Simulation summary

Q: What does HSE06 give for chalcopyrite CuGaTe2?
A: The calculated direct band gap is 1.32 eV.
Measurements on it find a band gap of 1.23 eV (chalcopyrite).

Task: estimate the r2SCAN+D4 result for (CNCl)2(CO2) (P-3m1).
Answer: E_f -0.2 eV per atom

Task: estimate the r2SCAN+rVV10 result for Ba3InO (Pm-3m).
Answer: cell volume per atom 33 Å³/atom

Task: estimate the r2SCAN result for V2ReRh9 (R3m).
Answer: net spin moment 0.0 Bohr magnetons per atom